Calculated properties

monoclinic GaCuV2 (P21/m, #11) was studied in DFT-r2SCAN, where its average distance from Cu to its 14 nearest neighbors equals 2.766 Å.
Within DFT-HSE06, the (101) surface of Ca2Mg3La (P4/mmm) (11.1 Å film) is found to have a workfunction of 3.03 eV.